Simulation summary

Compound, Case, Theory, Remark, "Lower bound on log10 of the ratio of uptake rates, W(110) to Si₃N₄, at 350 °C", Upper end of the range of log10(rate on W(110) / rate on Si₃N₄) for uptake at 350 °C
bare W(110) versus amorphous Si3N4 with 4.3 NH2 and 4.3 NH per nm², "initial uptake of triethylaluminium after the inhibitor (dimethylamino)trimethylsilane (100 Pa; a layer with a one-molecule gap in each cell wherever it stays), precursor at 10 Pa", transition-state theory on rev-vdW-DF2//r2SCAN+rVV10 (no better than guessing on published processes), "this method missed its lab check on sticking probabilities; first steps on ideal surfaces, not a film's selectivity; one patch of a glass that a learned potential made; the limits are for a further step that takes 1 s or no time; the slab has a lower form; this approach missed its lab check on selectivity; uptake on W(110) may be too high", 0.1, 1.8